Task: estimate the DFT (PBE) result for tetragonal InTe (101) (5.5 Å thick film).
Answer: mean distance to the nearest neighbour 2.946 Å, distance between the film's outermost nuclei 3.109 Å and shortest distance between two atoms 2.844 Å

Q: What does DFT (PBEsol) give for Pb₃GeSn₂ (010) [Imm2] (13.9 Å thick film)?
A: The mean distance to the nearest neighbour is 2.795 Å, the distance between the film's outermost nuclei is 12.32 Å and the shortest distance between two atoms is 2.705 Å.

Q: What does DFT (LDA) give for the (11-20) surface of TaPbSe2 [P-6m2] (6.8 Å film)?
A: The mean distance to the nearest neighbour is 2.605 Å, the distance between the film's outermost nuclei is 5.279 Å and the shortest distance between two atoms is 2.450 Å.

Task: estimate the DFT (PBEsol) result for 2H-CuInO₂ (112̄0) (5.0 Å thick film).
Answer: mean distance to the nearest neighbour 1.881 Å, distance between the film's outermost nuclei 3.270 Å and shortest distance between two atoms 1.794 Å

Task: estimate the DFT (PBE) result for a thin (001)-oriented layer of TiSe (approximately 9 Å thick, with B on the outermost Se sites).
Answer: mean distance to the nearest neighbour 2.415 Å, height between the outermost atoms 7.259 Å and distance from a replaced site to the nearest atom of the rest of the film 2.252 Å

Task: estimate the DFT (PBEsol) result for a thin (111)-oriented layer of NiSi₂ (approximately 9 Å thick, with V on the outermost Si sites).
Answer: mean distance to the nearest neighbour 2.305 Å, height between the outermost atoms 7.720 Å and distance from a replaced site to the nearest atom of the rest of the film 2.347 Å

Task: estimate the DFT (PBE) result for Pt (001) [Fm3̄m] (17.9 Å thick film).
Answer: mean distance to the nearest neighbour 2.787 Å, distance between the film's outermost nuclei 15.75 Å and shortest distance between two atoms 2.769 Å

Q: What does DFT (PBEsol) give for Si₃C₂Ge (100) [Imm2] (6.4 Å thick film)?
A: The mean distance to the nearest neighbour is 1.927 Å, the distance between the film's outermost nuclei is 6.021 Å and the shortest distance between two atoms is 1.805 Å.

Q: What does DFT (LDA) give for the (001) surface of rock-salt NaF [Fm-3m] (11.3 Å film)?
A: The mean distance to the nearest neighbour is 2.245 Å, the distance between the film's outermost nuclei is 9.016 Å and the shortest distance between two atoms is 2.241 Å.

Q: What does DFT (PBEsol) give for Mg₆SiGe₂ (001) [Immm] (20.2 Å thick film)?
A: The mean distance to the nearest neighbour is 2.729 Å, the distance between the film's outermost nuclei is 18.08 Å and the shortest distance between two atoms is 2.686 Å.

Task: estimate the DFT (PBE) result for a thin (111)-oriented layer of AuGa₂ (approximately 7 Å thick, with Al on the outermost Ga sites).
Answer: mean distance to the nearest neighbour 2.624 Å, height between the outermost atoms 4.771 Å and distance from a replaced site to the nearest atom of the rest of the film 2.596 Å

Q: What does DFT (PBE) give for the (100) surface of Pt2GeSi [Pmma] (9.9 Å film)?
A: The mean distance to the nearest neighbour is 2.468 Å, the distance between the film's outermost nuclei is 7.754 Å and the shortest distance between two atoms is 2.422 Å.

Task: estimate the DFT (PBEsol) result for the (110) surface of zinc-blende BP [F-43m] (8.0 Å film).
Answer: mean distance to the nearest neighbour 1.920 Å, distance between the film's outermost nuclei 6.688 Å and shortest distance between two atoms 1.892 Å

Task: estimate the DFT (LDA) result for the (001) surface of FeAsS [P21/c] (7.8 Å film) (remark: doubtful).
Answer: mean distance to the nearest neighbour 2.156 Å, distance between the film's outermost nuclei 6.024 Å and shortest distance between two atoms 2.082 Å

Q: What does DFT (PBEsol) give for PbSnSeTe (112̄0) [R3m] (4.4 Å thick film)?
A: The mean distance to the nearest neighbour is 2.809 Å, the distance between the film's outermost nuclei is 2.208 Å and the shortest distance between two atoms is 2.728 Å.

Q: What does DFT (r2SCAN) give for CdSnAs₂ (112̄0) [R3̄m] (6.0 Å thick film)?
A: The mean distance to the nearest neighbour is 2.688 Å, the distance between the film's outermost nuclei is 4.052 Å and the shortest distance between two atoms is 2.662 Å.

Task: estimate the DFT (PBEsol) result for GdZnSi (112̄0) [P6̄m2] (10.2 Å thick film).
Answer: mean distance to the nearest neighbour 2.581 Å, distance between the film's outermost nuclei 8.320 Å and shortest distance between two atoms 2.340 Å

Task: estimate the PBE+D3(BJ) result for a sheet of Sn3Se5S [R3] (1 layer).
Answer: mean distance to the nearest neighbour 2.666 Å, height between the outermost atoms 3.214 Å and lattice constant a 6.566 Å

Task: estimate the DFT (PBEsol) result for InGaAlAs₃ (112̄0) [P3m1] (4.1 Å thick film).
Answer: mean distance to the nearest neighbour 2.443 Å, distance between the film's outermost nuclei 2.853 Å and shortest distance between two atoms 2.404 Å

Task: estimate the DFT (PBEsol) result for Mg₂PCl (112̄0) [P6̄m2] (9.0 Å thick film).
Answer: mean distance to the nearest neighbour 2.569 Å, distance between the film's outermost nuclei 7.489 Å and shortest distance between two atoms 2.532 Å

Q: What does DFT (LDA) give for AgCrSeTe (112̄0) [R3m] (7.5 Å thick film)?
A: The mean distance to the nearest neighbour is 2.506 Å, the distance between the film's outermost nuclei is 5.890 Å and the shortest distance between two atoms is 2.375 Å.

Q: What does DFT (r2SCAN) give for Nb₂CP MAX phase (112̄0) (8.2 Å thick film)?
A: The mean distance to the nearest neighbour is 2.240 Å, the distance between the film's outermost nuclei is 7.060 Å and the shortest distance between two atoms is 2.113 Å.

Q: What does DFT (PBEsol) give for the (11-20) surface of SnGe2S3 [P3m1] (3.8 Å film)?
A: The mean distance to the nearest neighbour is 2.475 Å, the distance between the film's outermost nuclei is 2.291 Å and the shortest distance between two atoms is 2.443 Å.

Task: estimate the DFT (PBE) result for the (11-20) surface of Sc2InAlN4 [P3m1] (8.7 Å film).
Answer: mean distance to the nearest neighbour 1.994 Å, distance between the film's outermost nuclei 7.227 Å and shortest distance between two atoms 1.808 Å